With r2SCAN, we obtain for MnAg7O2 [C2/m] a ΔH_f of -0.56 eV per atom.

With r2SCAN, we obtain for VMo3O6 [Pc] a ΔH_f of -2.03 eV per atom.